rhombohedral antimony telluride, shear strain of +2.4% between the [1-100] and [11-20] directions | HISS+SOC (remark: doubtful: the gap is so narrow that the bands may be crossed or inverted) | calculated band gap 0.02 eV; vs experiment: unstrained Sb2Te3 (rhombohedral, R-3m): band gap = 0.3 eV
Sr2N2Cl (space group C2/c) | DFT-HSE06 (remark: doubtful: a missing or small moment may come from starting with too little spin, or none) | calculated band gap 0.00 eV
LiCdPO4 (space group I-4) | evGW0@r2SCAN | calculated band gap 6.29 eV
Cu2O (cuprous oxide) (space group Pn-3m, No. 224) | DFT-HSE06 | calculated band gap 2.03 eV; vs experiment: band gap = 2.16 eV
MgHfB4 (space group P6/mmm, No. 191), superlattice with 1/1 periodicity | AM05 | calculated band gap 0.00 eV
Ba2Te2SeS (space group P1, No. 1), biaxially strained by -1.2% in the (001) plane | DFT-HSE06 | calculated band gap 1.28 eV
Ga3AlPAs3 (space group P3m1), -1% biaxial strain in the (0001) plane | PBE0 | calculated band gap 2.50 eV
LuBaO6Br (space group P312, No. 149) | HSE03 | calculated band gap 2.70 eV
Pt5GeSi3 (space group Amm2, No. 38), lattice fixed to that of Pt5PdSi3 | DFT (LDA) | calculated band gap 0.00 eV
Zn3Hf (space group Pm-3m, No. 221) | HSEsol | calculated band gap 0.00 eV
PdFr2H6 (space group Fm-3m, No. 225), pressurized to 3 GPa | RS-DDH | calculated band gap 5.39 eV
AuNaRb2O (space group P4/mmm, No. 123), lattice fixed to that of K2NaAuO | DFT-HSE06 | calculated band gap 1.44 eV
Hf3Se3S2Te (space group P1, No. 1) | B3PW91 | calculated band gap 1.50 eV
alpha-tungsten monoboride | DFT-PBEsol | calculated band gap 0.00 eV; vs experiment: band gap = 0 eV (a metal, no gap)
CaLa2Te3 (space group P-3m1), +3.6% shear strain between [0001] and [1-100] | DFT-PBEsol | calculated band gap 0.00 eV
ZrCa2GeN4 (space group P2/m, No. 10), pressurized to 4 GPa | HISS | calculated band gap 2.30 eV
RhCa2N2 (space group I4/mmm, No. 139) | DFT (LDA) | calculated band gap 0.00 eV
CdMgSTe (space group R3m, No. 160) | DFT-HSE06 | calculated band gap 1.61 eV
HgZnLaMg2 (space group Cmcm, No. 63) | DFT-HSE06 | calculated band gap 0.00 eV
CrTi2 (space group Cmcm, No. 63), biaxially strained by -0.5% in the (001) plane | DFT-HSE06 | calculated band gap 0.00 eV
Sb4S4I3Cl (space group Cm, No. 8) | GW (G0W0 from r2SCAN) | calculated band gap 1.66 eV
ZnGa2SiN4 (space group I-42m), on the lattice of ZnGa2GeN4 | DFT-HSE06 | calculated band gap 3.55 eV
PbIrNb (space group F-43m, No. 216) | N12-SX | calculated band gap 1.46 eV
GaInAs2 (space group Pmn21, No. 31) | DFT-PBEsol | calculated band gap 0.00 eV; vs experiment: Ga0.5In0.5As (alloy): band gap = 0.8 eV (polycrystal, 100 K, direct, n = 5e16 to 2.5e18 cm-3, photoconductivity)
CdKAs (space group P4/nmm, No. 129) | evGW0@r2SCAN | calculated band gap 0.90 eV
ZrHfC2 (space group R3m) | DFT-HSE06 | calculated band gap 0.90 eV
Na3TeF (space group Pm-3m, No. 221) | r2SCAN+D4 | calculated band gap 3.07 eV
CoPt3O6 (space group Cmmm), at 2 GPa | DFT-PBEsol (remark: not the ground state) | calculated band gap 0.00 eV
Al3B2As5 (space group R3m), on the lattice of Al3B2P5 | DFT (LDA) | calculated band gap 0.20 eV
SnIn (space group P4/mmm, No. 123), pressurized to 4 GPa | optB88-vdW | calculated band gap 0.00 eV; vs experiment: SnIn (phase not stated) at ambient pressure: band gap = 0 eV (a metal, no gap)
In2MoZr3C2 (space group P3m1, No. 156) | DFT-PBEsol | calculated band gap 0.00 eV
HgCd2MgSe4 (space group I-42m, No. 121), biaxially strained by +1.2% in the (001) plane | OFR2 | calculated band gap 0.79 eV